Crystal & Space group & System & Method & Remark & Result \\
\hline
baddeleyite-type HfO2 & - & interstitial N atom adjacent to an interstitial N atom, charge -1, spin 1/2, about Ci symmetry, nucleus: O with 4 Hf at 2.13 to 2.24 Å, 3.97 Å from the atom with the most spin, mean of 2 alike & r2SCAN on HSE06 geometries & - & ¹⁷O NQCC 0.56 MHz; net unpaired spin inside the atomic Voronoi polyhedron 0.008 electrons \\
alpha-quartz SiO2 & P3221 & C on O's site next to P on Si's site, charge +1, spin 1, about C1 symmetry, nucleus: O with 2 Si at 1.61 to 1.62 Å, 2.7 Å from the atom with the most spin & r2SCAN on HSE06 geometries & - & ¹⁷O NQCC -4.82 MHz; net unpaired spin inside the atomic Voronoi polyhedron 0.038 electrons \\
α-Al2O3 & - & C substituting for Al adjacent to an O interstitial, charge 0, spin 1/2, about C1 symmetry, nucleus: O with 1 C at 1.32 Å and 2 Al at 1.93 to 1.98 Å, 3.45 Å from the atom with the most spin & hybrid DFT (HSE06) & this charge is never the stable one; the sign means little, as η is near 1 & ¹⁷O NQCC 8.10 MHz; quadrupole asymmetry parameter 0.96 \\
InGaZnO4 & P2/m, No. 10 & Hg substituting for Ga, Ga and Zn ordered in rows, charge 0, spin 1/2, about Cs symmetry, nucleus: O with 1 Ga at 1.93 Å, 2 Zn at 2.07 Å and 1 Hg at 2.18 Å, with the most spin & r2SCAN on HSE06 geometries & - & ¹⁷O NQCC -3.38 MHz; net unpaired spin inside the atomic Voronoi polyhedron 0.219 electrons \\